First-principles data

crystal & symmetry & theory & net magnetic moment [μB/atom] \\
\hline
monoclinic Cs$_{2}$NaTaO$_{4}$ & #11 & DFT (r2SCAN) & 0.00 \\